First-principles data

According to harmonic transition-state theory on RPBE//rev-vdW-DF2, MoHOCl$_2$(a) → MoOCl$_2$(a) + H(a) on the Mo(110) facet (remark: only an estimate, as no saddle converged) has a lg(k$_{rev}$/s⁻¹) at 300 °C, site-normalised, unit coverages of 9.6.